DFT results

## Ce2AsCl2I in P4mm
HSE06 results
calculated band gap: 0.0 eV